Calculated properties

compound	case	method	remark	result
F diffusion away from the bulk at the Si-terminated PtSi(011) surface	axes b < a < c, 1.3 F atoms/nm², from its most stable site 2.37 to 4.73 Å deep to that up to 2.37 Å deep	r2SCAN+rVV10 on rescaled rev-vdW-DF2 geometries	not checked against measurements	overall barrier (without zero-point energy) 1.29 eV
hydrogen in-diffusion at Ru(10-11)	7 H adatoms per cell (10.6 per nm²), the least tightly bound one going from its lowest-energy absorbed state up to 2.15 Å deep to the lowest-energy one 2.15–4.3 Å deep, the rest staying on the surface	rev-vdW-DF2	not checked against measurements	overall barrier (without zero-point energy) 0.69 eV; zero-point correction to the barrier 0.04 eV; rate prefactor (300 °C) 9.2e+12 s⁻¹
hydroxyl-terminated α-Al2O3(0001), 15.3 bridging OH per nm²	reaction O-H* + Ga2Cl6 → O-Ga2Cl5* + HCl (first ligand exchange), 1.37 nm² slab cell	HSE06-D3(BJ)//r2SCAN+rVV10	r2SCAN+rVV10 missed its lab check on barriers; a barrierless path may exist; a higher saddle may lie on the way; other bonds change too; the path ends above the lowest product, and the step's own rise may be far lower	overall barrier (largest rise from any state to a later one, desorption included) 1.44 eV
hydroxylated m-HfO2(-111) (2.3 terminal OH nm⁻², 2.3 bridging OH nm⁻²)	reaction O-H* + (O)2Hf(NMe2)2* → (O)3Hf(NMe2)* + HNMe2 (later ligand exchange; following O-H* + Hf(NMe2)4 → O-Hf(NMe2)3* + HNMe2 and then O-H* + O-Hf(NMe2)3* → (O)2Hf(NMe2)2* + HNMe2; the grafted Hf is bonded to four O of the surface), 1.31 nm² slab cell	r2SCAN+rVV10	this method missed its lab check on barriers; may be largely strain; the path ends above the lowest product, and the step's own rise may be far lower	overall barrier (largest rise from any state to a later one, desorption included) 1.98 eV
B migration toward the surface in the Si/Ti-terminated C54-TiSi2(131) slab	lattice labelled with a < b < c, θ = 1.4 B atoms nm⁻², segregation from the preferred site no more than 2.15 Å deep to the preferred surface site	RPBE on rescaled rev-vdW-DF2 geometries	not checked against measurements; the saddle leads to a state with a displaced host atom	overall barrier (without zero-point energy) 0.73 eV
P diffusion away from the bulk at the Si-terminated TaSi2(10-12) surface	P_sub → P_ads at 1.0 atoms nm⁻², minimum-energy sites, subsurface site taken within the first 2.15 Å	rev-vdW-DF2	not checked against measurements; a host atom moved far off its site; metastable, as a structure with a displaced host atom lies over 1 eV lower	overall barrier (without zero-point energy) 0.34 eV
inward diffusion of N at the W(100) surface	1.2 N atoms/nm², from its most stable site on the surface to that up to 2.15 Å deep	rev-vdW-DF2	this method missed its lab check	overall barrier (without zero-point energy) 4.51 eV; zero-point correction to the barrier 0 eV; rate prefactor (300 °C) 5.1e+12 s⁻¹
Ge(100)-(2×1), with one H on each dimer atom	reaction Ge-H* + Hf(NEtMe)4 → Ge-NEtMe* + HfH(NEtMe)3 (ligand's swap with surface hydrogen), 1.28 nm² cell	ωB97M-V//r2SCAN+rVV10	not checked against measurements	overall barrier (largest rise from any state to a later one, desorption included) 1.73 eV
migration of atomic carbon out toward the stepped (211) face of rhodium	1.4 C atoms/nm², from the lowest-energy site at a depth of 2.15–4.3 Å to the lowest-energy site within 2.15 Å below the surface	BEEF-vdW on rescaled rev-vdW-DF2 geometries	the same calculation in rev-vdW-DF2 missed its lab check	overall barrier (without zero-point energy) 1.47 eV
α-cristobalite SiO2(101) with a single-silanol density of 4.9 nm⁻²	reaction O-H* + LaCp3 → O-La(C5H5)2* + CpH (first ligand exchange), periodic cell with a 1.63 nm² cross section	HSE06-D3(BJ)//r2SCAN+rVV10 with a ωB97M-V cluster correction	r2SCAN+rVV10 missed its lab check on barriers; the path ends above the lowest product, and the step's own rise may be far lower	overall barrier (largest rise from any state to a later one, desorption included) 1.34 eV
outward diffusion of N at the ferromagnetic Co(0001) surface	the most weakly bound atom of an adsorbed layer of 10.5 N atoms/nm² (5 per cell), with the others left on the surface, from its most stable site up to 2.15 Å deep to that on the surface	r2SCAN+rVV10 on rescaled rev-vdW-DF2 geometries	not checked against measurements; metastable, as a structure with another adatom moved lies lower; a lower route may have been missed	overall barrier (without zero-point energy) 1.29 eV
F ingress at the Al-terminated (100) face of NiAl	most weakly bound F adatom at a coverage of 4.5 atoms/nm² (3 per cell), the rest remaining adsorbed, from its most stable surface site to its most stable subsurface site within 2.15 Å of the surface	r2SCAN+rVV10 on rescaled rev-vdW-DF2 geometries	not checked against measurements; metastable, as a structure with another adatom moved lies lower; the saddle leads to a state with another adatom moved	overall barrier (without zero-point energy) 4.79 eV
ZnF2(110)	ligand transfer F* + SOCl2 → Cl* + SOFCl, which hands Cl to a top Zn atom (originally bonded to 5 F), 1.65 nm² cell	HSE06-D3(BJ)//r2SCAN+rVV10	r2SCAN+rVV10 missed its lab check on barriers; a lower path may exist; a more strongly bound state lies off this path	overall barrier (largest rise from any state to a later one, desorption included) 0.84 eV
boron in-diffusion at Mo(100)	boron coverage 1.3 nm⁻², from the most favorable site on the surface to the most favorable one at most 2.15 Å beneath it	r2SCAN+rVV10 on rescaled rev-vdW-DF2 geometries	not checked against measurements; the saddle leads to a state with a displaced host atom	overall barrier (without zero-point energy) 2.25 eV
α-AlF3 (01-12) surface with one additional AlF3 unit on it	ligand transfer F* + CCl4 → Cl* + CFCl3, which hands Cl to the added Al atom (originally bonded to 5 F), lateral cell area of 1.92 nm²	ωB97M-V//r2SCAN+rVV10	r2SCAN+rVV10 missed its lab check on barriers; a higher saddle may lie on the way; includes a rearrangement after desorption; the barrier may be largely the molecule's release from another site	overall barrier (largest rise from any state to a later one, desorption included) 1.49 eV
4H-SiC(0001), with one H on each top Si atom	etch step (*C)3Si• + FNO(g) → (*C)3SiF + NO(g) (the dangling bond taking F from FNO), 0.98 nm² cell	HSE06-D3(BJ)//r2SCAN+rVV10 with a ωB97M-V cluster correction	r2SCAN+rVV10 missed its lab check on barriers; no saddle was found; on the hexagonally stacked one of this polytype's two terraces; semilocal DFT tends to lower or remove radicals' barriers	overall barrier (largest rise from any state to a later one, desorption included) 0.11 eV